{"compound": "Bi3Se4", "space_group": "R-3m", "method": "LDA", "density of electronic states g(E) within roughly 0.2 eV on either side of the Fermi level [states/eV per atom]": 0.388}
{"compound": "Rb2Ag2HfO4", "space_group": "C222, No. 21", "method": "PBEsol", "ΔH_f [eV atom⁻¹]": -1.48}
{"compound": "CuPtAgAl", "space_group": "F-43m", "method": "r2SCAN", "D_calc [g/cm3]": 11.17, "average nearest-neighbor distance [Å]": 2.669, "lattice parameter along the a axis [Å]": 6.163, "mean distance d_avg of the 8 nearest atoms from the Cu site [Å]": 2.669}
{"compound": "MnRu2Ga", "space_group": "R-3m, No. 166", "system": "+1.5% biaxial strain in the (10-10) plane", "method": "HSE06", "density of electronic states g(E) within roughly 0.4 eV on either side of the Fermi level [states/eV per atom]": 0.525, "highest spin magnetic moment among all atomic sites [μB]": 3.765, "strain energy [meV per atom]": 7.745, "⟨σ_∥⟩ (tension positive) [GPa]": 5.923}
{"compound": "Pd4Co5", "space_group": "I4/mmm, No. 139", "system": "spins ferromagnetic", "method": "PBEsol", "net magnetization [Bohr magnetons per atom]": 1.17}
{"compound": "Sn3PbTe4", "space_group": "Pm-3m, No. 221", "method": "r2SCAN", "lattice parameter along the a axis [Å]": 6.414, "D_calc [g/cm3]": 6.756, "average nearest-neighbor distance [Å]": 3.207, "minimum first-shell distance around Sn [Å]": 3.207, "maximum first-shell bond length around tin [Å]": 3.207}
{"compound": "Ba2Bi2O5", "space_group": "P21/c", "method": "N12", "hole conductivity effective mass (directional harmonic mean) [mₑ]": 1.576}
{"compound": "In2ZrBr6", "space_group": "P-31m", "system": "at 3 GPa", "method": "r2SCAN+rVV10", "theoretical minimum vertical band gap [eV]": 1.188}
{"compound": "C3H9ClSi", "space_group": "P21/m, No. 11", "system": "+5.4% shear strain between [001] and [010]", "method": "r2SCAN+D3(BJ)", "theoretical minimum vertical band gap [eV]": 6.468}
{"compound": "Na4SO5", "space_group": "I4, No. 79", "method": "PBEsol", "remark": "doubtful: the cell is unstable against strain in DFT", "C11 [GPa]": -21.96, "C12 [GPa]": 101.5, "C13 [GPa]": 35.32, "C33 [GPa]": 82.19, "C44 [GPa]": 38.44}
{"compound": "AuS2Cl", "space_group": "C2221, No. 20", "system": "+1% uniaxial strain along [100], other dimensions held", "method": "rev-vdW-DF2", "onset of the high-absorption region (α ≥ 10/μm) [eV]": 1.301, "reflectivity at 589 nm [%]": 49.01, "refractive index at 589 nm": 2.631, "k (589 nm)": 2.730, "refractive index at 193 nm": 1.939, "k (193 nm)": 1.405}
{"compound": "Hf2ZrSe4Te2", "space_group": "P-3m1, No. 164", "system": "+0.5% biaxial strain in the (0001) plane", "method": "SCAN+rVV10", "volume [Å³ per atom]": 27.3}
{"compound": "InGaPAs", "space_group": "Cm, No. 8", "system": "+2% uniaxial strain along [001]", "method": "LDA", "strain energy [meV per atom]": 2.872, "uniaxial stress σ (positive in tension) [GPa]": 1.943}
{"compound": "SrTiPb2O6", "space_group": "F-43m, No. 216", "method": "r2SCAN", "volume [Å³ per atom]": 13.6}
{"compound": "SnMoGe2", "space_group": "Pmc21", "method": "r2SCAN", "volume [Å³ per atom]": 20.5}
{"compound": "Nb3Mo2VC2N4", "space_group": "Cm, No. 8", "method": "PBEsol", "ΔH_f [eV atom⁻¹]": -0.73}